{"formula": "Sr2CuO2Br2", "sg": "I4/mmm", "xc": "r²SCAN+rVV10", "isochoric specific heat at 298 K [J/(g K)]": 0.368}
{"formula": "MgSn2O5", "sg": "Cmcm", "xc": "r2SCAN meta-GGA", "mean phonon frequency (Mg) [cm-1]": 317, "mean phonon frequency (Sn) [cm-1]": 213, "mean phonon frequency (O) [cm-1]": 453}
{"formula": "Y2AgAuO4", "sg": "P-6m2", "xc": "r2SCAN meta-GGA", "strongest Raman line [cm-1]": 606, "strongest Raman line percent of area": 30, "strongest Raman line efficiency [×10⁻⁹ per cm per sr]": 80, "total Raman efficiency [×10⁻⁹ per cm per sr]": 260, "mean electronic permittivity": 4.87}
{"formula": "MnCo8", "sg": "I4/mmm", "xc": "DFT (PBEsol)", "resistivity at 300 K [μΩ cm]": 8.1}